Simulation summary

Calculations on Cd_Cu in monoclinic ScCuSnS₃ [P2₁/m] (substituted fraction x = 1/6) with hybrid DFT (HSE06) yield a calculated largest energy gap near the Fermi level of 1.436 eV and a calculated E_LUMO − E_HOMO of 0.000 eV.
With DFT (r2SCAN), we obtain for the (100) surface of tetragonal SrScAs [P4/nmm] (6.4 Å thin film) (remark: doubtful) a WF of 3.07 eV.